Within r²SCAN, GeIrSe (P2<sub>1</sub>, monoclinic) (temperature: 300 K) is found to have an a-axis lattice thermal conductivity of 17 W/(m·K), a lattice thermal conductivity along [010] of 18 W/(m·K) and a κ<sub>lat</sub> (c axis) of 18 W/(m·K).
Within r²SCAN, RbEu<sub>2</sub>F<sub>8</sub> (rubidium europium fluoride) (C2/m, monoclinic) (temperature: 300 K) (remark: metallic, and in good metals electrons carry most of the heat; the lattice part leaves out scattering by electrons, so may be too high) is found to have an a-axis lattice thermal conductivity of 2.4 W/(m·K), a lattice thermal conductivity along [010] of 1.6 W/(m·K) and a κ<sub>lat</sub> (c axis) of 2.4 W/(m·K).
Within r²SCAN, MgNb<sub>4</sub>O<sub>10</sub> (magnesium niobium oxide) (P1, triclinic) (temperature: 600 K) is found to have a lattice heat conductivity of 3.2 W/(m·K), an isotopically pure lattice thermal conductivity of 3.2 W/(m·K), a phonon thermal conductivity for a grain size of 100 nm of 2.6 W/(m·K), a phonon thermal diffusivity D<sub>ph</sub> of 1.0 mm²/s, a ρc_v of 3.23 MJ/(m³ K) and an anharmonic phonon linewidth as a percentage of phonon frequency (weighted by heat capacity) of 3.8.
Within r2SCAN+U, BiCoO(AsO<sub>4</sub>) (P-1, triclinic) (temperature: 300 K) is found to have an a-axis lattice thermal conductivity of 3.6 W/(m·K), a lattice thermal conductivity along [010] of 2.8 W/(m·K) and a κ<sub>lat</sub> (c axis) of 3.8 W/(m·K).